NaPO₃ (P1̄) | r²SCAN0 | formation energy: -2.46 eV per atom [measured: NaPO3 (phase not stated): formation enthalpy = -288.6 kcal/mol (298 K)]
Rb₃P₇ (P4₁) | HSE06 | formation energy: -0.45 eV per atom
KCr2F6 (F222) | r²SCAN+U | formation energy: -2.90 eV per atom
Pr2PdTiO6 (P21/c) | r2SCAN | formation energy: -2.91 eV per atom
PtBr₄ (Fdd2) | r²SCAN+rVV10 | formation energy: -0.20 eV per atom [measured: PtBr4 (Pbca): formation enthalpy = -0.324 eV/atom (298 K)]
LaKO₂ (I4₁/amd) | r2SCAN | formation energy: -2.79 eV per atom
PdAg₂Cl₄ (Cmce) | r2SCAN | formation energy: -0.65 eV per atom
Co₃Mn₃B₂ (Amm2) | r2SCAN | formation energy: -0.28 eV per atom